First-principles data

Formula, Symmetry, Theory, Average nearest-neighbor distance around Nb (CN = 15) [Å]
TiNb3Si2, Fmm2, DFT-r2SCAN, 3.018